DFT results

| Compound | System | Method | Remark | Result |
|---|---|---|---|---|
| gaseous Ru(CO)2(N2) | name: dicarbonyl(dinitrogen)ruthenium | B2GP-PLYP-D3(BJ)//ωB97X-D3(BJ) | not checked against measurements | vertical ionization energy 7.69 eV; adiabatic ionization energy (AIE) 7.65 eV; electron affinity (vertical) 1.38 eV; adiabatic electron affinity EA_ad 1.68 eV; anion VDE 1.89 eV |
| gaseous MnF3 | name: manganese trifluoride | B2GP-PLYP-D3(BJ)//ωB97X-D3(BJ) | not checked against measurements; the double hybrid and the other functionals disagree; spin-contaminated; an electronic state is unsure | vertical ionization energy 13.66 eV |
| gaseous CF3I | name: trifluoroiodomethane | PBE0-D3(BJ)//ωB97X-D3(BJ) | - | vertical ionization energy 10.41 eV; adiabatic ionization energy (AIE) 10.10 eV |
| gaseous GeO(OH)2 | name: dihydroxooxogermanium | PBE0-D3(BJ)//ωB97X-D3(BJ) | not checked against measurements | vertical ionization energy 10.51 eV; adiabatic ionization energy (AIE) 10.08 eV; electron affinity (vertical) 0.39 eV; adiabatic electron affinity EA_ad 1.48 eV; anion VDE 2.78 eV |
| gaseous SnH2 | name: tin dihydride | PBE0-D3(BJ)//ωB97X-D3(BJ) | not checked against measurements | vertical ionization energy 8.90 eV; ionization energy (adiabatic, cation in loosely held pieces) 7.75 eV; electron affinity (vertical) 1.19 eV; adiabatic electron affinity EA_ad 1.23 eV; anion VDE 1.21 eV |
| gaseous Mo(PF3) | name: (trifluorophosphine)molybdenum | CCSD(T)//ωB97X-D3(BJ) | not checked against measurements; a ground state's spin is unsure | vertical ionization energy 6.83 eV; adiabatic ionization energy (AIE) 6.14 eV; electron affinity (vertical) 1.05 eV; adiabatic electron affinity EA_ad 1.12 eV; anion VDE 1.22 eV |
| gaseous SiF2(OH)2 | name: difluorodihydroxysilane | r²SCAN-D4//ωB97X-D3(BJ) | not checked against measurements | vertical ionization energy 12.30 eV; adiabatic ionization energy (AIE) 11.54 eV |
| gaseous HfCl2(NH2) | name: amidodichlorohafnium | B2GP-PLYP-D3(BJ)//ωB97X-D3(BJ) | not checked against measurements | vertical ionization energy 7.28 eV; adiabatic ionization energy (AIE) 7.08 eV; electron affinity (vertical) 0.86 eV; adiabatic electron affinity EA_ad 0.98 eV; anion VDE 1.19 eV |